DFT results

Crystal & Symmetry & Case & experiment & Method & Remark & Result \\
\hline
Si$_2$CGe & R3m & (11-20) slab, film 3.6 angstroms in thickness & - & PBE+D3 & - & electron affinity 4.13 eV \\
La$_2$OSe$_2$ & P2$_1$/c & - & - & MACE-MPA-0 (machine-learned potential) & - & formation energy -2.64 eV/atom \\
PtPdGeSi & P21/m & - & - & r²SCAN+D3(BJ)-ATM & - & density of states within about 0.4 eV of the Fermi level 0.262 states/eV per atom \\
BiSbSe$_2$Te & R3m & free-standing 2D crystal, 1L & - & revPBE+D3(BJ) & - & formation energy -0.14 eV/atom \\
CsICl2 & R-3m & (11-20) surface, 9.0 Å film & - & DFT (LDA) & - & mean distance to the nearest neighbour 2.764 Å; distance between the film's outermost nuclei 6.206 Å; shortest distance between two atoms 2.532 Å \\
CdHgSe$_2$ & P-4m2 & - & - & WC & - & shear modulus (Hill average) 11.82 GPa; Young's modulus (Hill average) 33.04 GPa; energy of mixing from HgSe and CdSe in the F-43m structure 5.093 meV/atom; Poisson's ratio (Hill average) 0.398; longitudinal speed of sound in a polycrystal 3.207 km/s; transverse speed of sound in a polycrystal 1.321 km/s \\
rock-salt PbSe & Fm-3m & - & formation enthalpy = -99.997 kJ/mol & DFT-PBE & doubtful: it includes the strain energy of another functional's geometry & formation energy -0.53 eV/atom \\
GaAl$_4$As$_5$ & Imm2 & (100) slab, film 4.1 angstroms in thickness & - & DFT-PBE & - & mean distance to the nearest neighbour 2.416 Å; distance between the film's outermost nuclei 2.511 Å; shortest distance between two atoms 2.413 Å \\